We ran DFT (r2SCAN) on a Ga atom (bonded to 4 O; 3.68 Å from the defect) at an O vacancy holding one H (charge -1; as H on metal; the missing O was bonded to 2 In, 1 Ga and 1 Zn; nearest metals In at 1.7 Å, Ga at 2.0 Å, In at 2.4 Å, Zn at 2.7 Å and Zn at 3.4 Å) in amorphous InGaZnO4 of low density (4.75 g/cm³) (remark: not checked against measurements; a learned potential made the glass; it may ionize in a larger cell; metals trap two of the electrons, and in HSE06 such forms are almost never as stable as charge +1; without the cell's charged background, about 0.2 eV higher per unit of positive charge; with the core hole its sign may differ) and found that its initial-state Ga 1s binding energy relative to the average for gallium in the defect-free film is 0.14 eV and its change in the atom's initial-state Ga 1s binding energy on introducing the defect is 0.04 eV.
We ran ωB97M-V/C-PCM//B3LYP-D4 on the breaking of the W-O bond in a cluster model of WO3, WO2(OH)-OWO2OH, on reaction with HF in the aqueous phase (extra explicit waters: 2, etchant: 1 M, path: new group binds to the metal first) (remark: this method missed its lab check; a lower path may exist; rough, as its top isn't a saddle; the metal has fewer neighbors than in many solids, so may react far more easily than its film; the metal may hold too few waters; ωB97M-V's barriers on metals are below measured ones; forms with a further bridge, which can be much lower, were left out) and found that its Gibbs free energy of activation ΔG‡ at 25 °C for the greatest climb from the reactants or any previously reached minimum is 50.1 kJ/mol and its log10 k (Eyring, per bond, k in s⁻¹, 25 °C, 1 M etchant) is 4.0.